DFT results

We ran PBEsol on BSbO₄ (I4₁/amd, no. 141) and found that its V/N is 9.1 Å³/atom.

We ran PBEsol on Sn₂GeSiO₈ (Cmmm, no. 65) (-1% biaxial strain in the (010) plane) and found that its V/N is 10.2 Å³/atom.